Simulation summary

When Sr2MgP2 in Ibam is calculated with LAK, the magnetization M is 0.00 μ_B/atom.

We ran r2SCAN+rVV10 on rhombohedral AgInSe₂ in R3̄m and found that its magnetization M is 0.00 μ_B/atom.

We ran r2SCAN+rVV10 on monoclinic CsSbSe₂ in P2₁/c and found that its magnetization M is 0.00 μ_B/atom.

We ran r2SCAN on orthorhombic NiPdGe₂ in Pmn2₁ and found that its magnetization M is 0.00 μ_B/atom.

We ran PBE on hexagonal LiCaNi₃In in P6₃mc and found that its magnetization M is 0.00 μ_B/atom.

We ran r2SCAN on La2MgRhO6 in P21/c (remark: the magnetic order is undecided) and found that its magnetization M is 0.10 μ_B/atom.

We ran PBE on orthorhombic AlAsO₄ in Cmmm and found that its magnetization M is 0.00 μ_B/atom.

We ran PBE0 on cubic BaHfF₆ in Fm3̄m and found that its magnetization M is 0.00 μ_B/atom.

When Na3Ca2Ru2Si2 in I4/mmm is calculated with r2SCAN, the magnetization M is 0.00 μ_B/atom.

We ran PBE on CsSrSb in P4/nmm and found that its magnetization M is 0.00 μ_B/atom.

We ran PBE on cubic pyrochlore AgSbO₃ and found that its magnetization M is 0.00 μ_B/atom.

We ran r2SCAN on cubic YPt₂Sn in Fm3̄m and found that its magnetization M is 0.00 μ_B/atom.